According to DFT (r2SCAN), Sn_Si at the (011) twin boundary in C54 TiSi2 (one solute atom per 1.13 nm², with a the shortest axis and c the longest) (remark: not checked against measurements) has a solute segregation energy to the energetically preferred site from a substitutional site in bulk TiSi2 (negative if bound) of -0.11 eV.
At the DFT (r2SCAN) level, Si substituting for Ti at the coincidence interface of C54 TiSi2(001) with Ru(0001) (substituting on the most compressed Ti site, one antisite atom per 0.79 nm², matched at 1:3 surface cells, rotated by 29.9°, Ru strained by 2% and 1.4%, with a the shortest axis and c the longest) (remark: not checked against measurements; an idealized interface, with no sites tried inside the Ru) shows a segregation energy E_seg (zero: solute substituting in bulk TiSi2, negative: bound) of -2.65 eV.
At the RPBE level, As substituting for Si at the coincidence interface of C54 TiSi2(001) with Ta-terminated WC-type TaN(0001) (one solute atom per 1.38 nm², matched at 7:19 surface cells, rotated by 4.2°, TaN strained by -1.2% and -1.8%, with a the shortest axis and c the longest) (remark: not checked against measurements; an idealized interface, with no sites tried inside the TaN) shows a solute segregation energy to the energetically preferred site from a substitutional site in bulk TiSi2 (negative if bound) of -0.36 eV.
According to RPBE, the Cl_Ti substitutional defect at the coherent heterointerface of C54 TiSi2(001) and α-quartz SiO2(0001) (O-terminated) (one solute atom per 0.59 nm², matched at 1:1 surface cells, rotated by 0.1°, SiO2 strained by -2.9% and -3.4%, with a the shortest axis and c the longest) (remark: not checked against measurements; an idealized interface, with no sites tried inside the SiO2; the solute relaxes over 1 Å off that site) has a solute segregation energy to the energetically preferred site from a substitutional site in bulk TiSi2 (negative if bound) of -3.91 eV.
At the DFT (r2SCAN) level, Ti substituting for Si at the coincidence interface of C54 TiSi2(001) with Si-terminated 3C-SiC(111) (substituting for Si 3.2 Å from the interface plane, one antisite atom per 0.59 nm², matched at 3:7 surface cells, rotated by 10.7°, SiC strained by 1.6% and 1%, with a the shortest axis and c the longest) (remark: not checked against measurements; an idealized interface, with no sites tried inside the SiC) shows a segregation energy E_seg (zero: solute substituting in bulk TiSi2, negative: bound) of -1.26 eV.
According to r2SCAN+rVV10, Cl substituting for Si at the coincidence interface of C54 TiSi2(001) with two sheets of graphene (substituting for Si 1.7 Å from the interface plane, one solute atom per 0.59 nm², matched at 1:4 surface cells, rotated by 0.1°, graphene strained by -2.8% and -3.4%, with a the shortest axis and c the longest) (remark: not checked against measurements; an idealized interface, with no sites tried inside the graphene) has a segregation energy E_seg (zero: solute substituting in bulk TiSi2, negative: bound) of -2.17 eV.
According to DFT (r2SCAN), B substituting for Si at the coincidence interface of C54 TiSi2(001) with Ti-terminated TiN(111) (one solute atom per 1.38 nm², matched at 7:19 surface cells, rotated by 4.2°, TiN strained by -3.1% and -3.6%, with a the shortest axis and c the longest) (remark: not checked against measurements; an idealized interface, with no sites tried inside the TiN; the host has moments that may be an artifact; the interface was relaxed in a higher electronic state; the solute relaxes over 1 Å off that site) has a solute segregation energy to the energetically preferred site from a substitutional site in bulk TiSi2 (negative if bound) of -1.23 eV.
At the DFT (r2SCAN) level, As substituting for Si at the coincidence interface of C54 TiSi2(001) with bcc Ta(110) (one solute atom per 1.18 nm², matched at 6:15 surface cells, rotated by 10.7°, Ta strained by 1.6% and 0.2%, with a the shortest axis and c the longest) (remark: not checked against measurements; an idealized interface, with no sites tried inside the Ta) shows a solute segregation energy to the energetically preferred site from a substitutional site in bulk TiSi2 (negative if bound) of -0.36 eV.